Simulation summary

According to r²SCAN+rVV10, MgPdInSb3 [R3m] has an E_f of -0.3 eV/atom.
At the r²SCAN+U+rVV10 level, NiNbF8 [P21212] shows a density of 4.29 g/cm³ and a decomposition energy ΔEd (compound minus competing phases) of 29 meV per atom.
In the lab, CuCl (F-43m) shows a bulk modulus of 40 GPa (cubic ZnS type, mean cation polyhedral modulus, equals crystal's by symmetry). According to r²SCAN, zinc-blende CuCl [F-43m] has a bulk modulus B0 of 57 GPa.
According to r²SCAN+rVV10, Al₁₀Cd₃Cu₂Fe₉Mg₄ [Pmmm, #47] has a volume of 14 Å^3/atom.
At the r²SCAN+rVV10 level, Ti₂SeS₂ [C2/c, #15] shows a density of 4.33 g/cm³, a decomposition energy ΔEd (compound minus competing phases) of 23 meV per atom, an E_coh per atom of 5.29 eV/atom and a total DOS at the Fermi energy of 0.58 per eV per atom.
According to HSE, Cs7Sn7SbSe12 [R3] has a calculated energy gap of 1.9 eV.
According to PBEsol+DMFT at 600 K with a fixed double counting, paramagnetic, Co3Cu5 [Pmmm] (double counting: fixed, bands: pbesol, kelvin: 600) has a paramagnetic DMFT band gap of 0.0 eV, a mass enhancement m*/m from DFT+DMFT of 2.37, a linear specific-heat coefficient γ (DMFT, per f.u.) of 69.1 mJ/(mol K²), a largest PM-state long-lived site magnetic moment along one axis calculated with DMFT of 0.94 Bohr magnetons and a max. local √⟨m_z²⟩ (DMFT) of 1.64 Bohr magnetons.
According to r²SCAN+rVV10, BiW [P3m1, #156] has a volume of 26 Å^3/atom.